- NaCr<sub>3</sub>O<sub>8</sub> (space group No. 12): r2SCAN+U distance to the convex hull 0.0 meV/atom, density 3.24 g/cc
- SrMgF<sub>4</sub> (space group No. 63), negative charge carriers (e⁻): HSE06 + spin-orbit coupling maximum power factor per unit relaxation time (PF/τ) at 300 K 3.2 ×10¹⁰ W/(m K² s), maximum power factor per unit relaxation time (PF/τ) at 600 K 8.8 ×10¹⁰ W/(m K² s), maximum power factor per unit relaxation time (PF/τ) at 900 K 16 ×10¹⁰ W/(m K² s)
- BaMgSn (space group No. 62): r2SCAN average phonon frequency of the Ba atoms 76 cm-1, average phonon frequency of the Mg atoms 184 cm-1, average phonon frequency of the Sn atoms 93 cm-1
- tugtupite (Na<sub>4</sub>BeAlSi<sub>4</sub>O<sub>12</sub>Cl), at 300 K: r2SCAN median mean free path (MFP) of heat-conducting phonons 39 nm, median group velocity of heat-carrying phonons 3.4 km s⁻¹, median τ of heat-carrying phonons 11 ps